{"formula": "amorphous Ga-Zn oxide (Ga:Zn = 5:1)", "case": "Ga atom (bonded to 4 O; 2.84 Å from the defect) at an O vacancy (charge +2; the missing O was bonded to 3 Ga and 1 Zn; nearest metals Ga at 1.9 Å, Ga at 2.3 Å, Zn at 2.5 Å, Ga at 2.8 Å and Ga at 3.0 Å)", "xc": "HSE06 on r2SCAN geometries", "remark": "such values missed their lab check; a learned potential made the glass; includes a lasting rearrangement of the glass", "⁷¹Ga C_Q [MHz]": 15.5}